Computed values

Q: What does transition-state theory on r2SCAN-D4//PBE0-D3(BJ) give for the gas-phase reaction Ir(EtCp)(chd) + H2 → IrH(chd) + EtCpH (chd: 1,3-cyclohexadiene) (remark: not checked against measurements; the saddle lies below the separated products; oxidative addition wasn't searched)?
A: The log10 of the rate per molecule in s⁻¹ under 100 Pa of the co-reactant (200 °C) is -15.1, the log10 of the rate per molecule in s⁻¹ under 100 Pa of the co-reactant (300 °C) is -10.6 and the log10 of the rate per molecule in s⁻¹ under 100 Pa of the co-reactant (400 °C) is -7.5.

Task: estimate the a collision-limit estimate on CCSD(T)//PBE0-D3(BJ) result for the gas-phase reaction ZnCl(NEt2) → ZnCl + NEt2 (remark: not checked against measurements).
Answer: log10 of an upper bound on the high-pressure rate constant in s⁻¹ (200 °C) -16.0, log10 of an upper bound on the high-pressure rate constant in s⁻¹ (300 °C) -9.9 and log10 of an upper bound on the high-pressure rate constant in s⁻¹ (400 °C) -5.7

Q: What does r2SCAN meta-GGA give for an Y_Zr-H_i pair in HfZrO4 (hafnium zirconate) (Pc, No. 7) (polar o-phase, (001) planes stacked Hf/Zr/Hf/Zr, q = 0)?
A: The Bader charge of O (one atom 3.4 Å from the defect's centre) is -1.34 e, the Bader charge of O (one atom 3.7 Å from the defect's centre) is -1.33 e, the Bader charge of O (one atom 4.9 Å from the defect's centre) is -1.33 e and the Bader charge of O (one atom 5.0 Å from the defect's centre) is -1.33 e.

Task: estimate the transition-state theory on rev-vdW-DF2//r2SCAN+rVV10 result for the reaction Ta(NMe2)5 → Ta(NMe2)4* + NMe2* (Ta(NMe2)5 = pentakis(dimethylamido)tantalum) on clean (110) surface of tungsten (1.13 nm² slab cell, gas phase at 10 Pa) (remark: this method missed its lab check on sticking probabilities; the adsorbed molecule has a nearly broken bond).
Answer: log10 of the net rate per site in s⁻¹, ignoring competing reactions (150 °C) 4.1, log10 of the net rate per site in s⁻¹, ignoring competing reactions (250 °C) 4.1, log10 of the net rate per site in s⁻¹, ignoring competing reactions (350 °C) 4.0 and log10 of the net rate per site in s⁻¹, ignoring competing reactions (450 °C) 4.0

Task: estimate the r2SCAN+rVV10 result for the etch step NF3(g) → F (on 3 Mo) + NF2 (on 1 Mo) (NF3 breaking its N-F bond) on bare molybdenum (110) facet (1.12 nm² supercell) (remark: not checked against measurements).
Answer: activation barrier (from the adsorbed state) 0.04 eV, transition-state energy (relative to the separated reactants) -0.46 eV, reverse barrier 3.98 eV and overall barrier (largest rise from any state to a later one) 0.04 eV

Task: estimate the BEEF-vdW on rescaled rev-vdW-DF2 geometries result for a substitutional F impurity at a lattice site 1.8 Å beneath the (100) surface of Ir (remark: the same calculation in rev-vdW-DF2 missed its lab check on pure metals; the real surface reconstructs, unlike this one).
Answer: substitution energy (F taken from gaseous HF minus ½ H2, Ir returned to solid Ir) 4.35 eV and segregation energy (from the like site 3.8 Å deep, negative if this site is favored) 0.01 eV

Q: What does transition-state theory on r2SCAN+rVV10 with PBEsol's prefactor give for a single Ru adatom on one layer of pseudomorphic Co on Cu(100) (remark: not checked against measurements; the adatom is metastable, as it's lower once it enters or rearranges the surface; the added element's arrangement is assumed; the prefactor is assumed, and may be tenfold off)?
A: The rate per path of exchange with a surface atom (25 °C) is 4.4e-08 s⁻¹, the rate per path of exchange with a surface atom (100 °C) is 0.00042 s⁻¹, the rate per path of exchange with a surface atom (250 °C) is 14 s⁻¹ and the rate per path of exchange with a surface atom (400 °C) is 4600 s⁻¹.

Task: estimate the r2SCAN meta-GGA result for MoSi2 (moly disilicide) (I4/mmm, No. 139) (C11b-type structure, isotropic in-plane tensile strain in (100), perpendicular lattice spacing optimized).
Answer: volume change (at 0.8% biaxial strain) 1.2 %, volume change (at 2% biaxial strain) 3.1 %, volume change (at 4% biaxial strain) 6.2 %, volume change (at 6% biaxial strain) 9.5 % and volume change (at 8% biaxial strain) 12.6 %